First-principles data

Lu₃SbO₇ (#63) by r2SCANh => magnetic moment per atom 0.00 Bohr magnetons per atom
Co₃O₂(BO₃) (#10) by PBE+U (remark: the magnetic order is undecided) => magnetic moment per atom 0.00 Bohr magnetons per atom
BaFe₂O₂S₂ (#53) by r²SCAN => magnetic moment per atom 0.00 Bohr magnetons per atom
Mn3BC (Cmcm) by r²SCAN => magnetic moment per atom 1.47 Bohr magnetons per atom
Re₂Ni₃Ge (#164) by r²SCAN => magnetic moment per atom 0.00 Bohr magnetons per atom
tantalum(IV) oxide (TaO₂) (#14) by r²SCAN => magnetic moment per atom 0.00 Bohr magnetons per atom
LiTaS₃ (#63) by r²SCAN => magnetic moment per atom 0.00 Bohr magnetons per atom
TlCaI₃ (#62) by r2SCAN+rVV10 => magnetic moment per atom 0.00 Bohr magnetons per atom
NaMn2FeO4 (I-4) by r2SCAN+U => magnetic moment per atom 0.62 Bohr magnetons per atom
Rb₂Mn₂CrS₄ (#72) by r²SCAN => magnetic moment per atom 0.00 Bohr magnetons per atom
FeZrF₆ (#2) by r2SCAN+U => magnetic moment per atom 0.00 Bohr magnetons per atom
Ni₄BeGe (#123) by r²SCAN => magnetic moment per atom 0.00 Bohr magnetons per atom